compound & space group & method & direction-averaged linear CTE at 300 K (MLIP) [ppm/°C] & MLIP-predicted mean CLTE, 300 K to 1000 K [ppm/°C] & MLIP-predicted mode-averaged Gruneisen parameter at T = 300 K & MLIP-predicted isochoric thermal pressure coefficient at 300 K [MPa/K] & a-axis CTE at 300 K (MLIP) [ppm/°C] & b-axis CTE at 300 K (ML potential) [ppm/°C] \\
\hline
Y$_5$AsSe$_4$ & Immm & a learned potential, quasi-harmonic to first order, on a structure that the potential relaxed and DFT didn't & 11.2 & 11.6 & 1.75 & 2.95 & 11.2 & 11.3 \\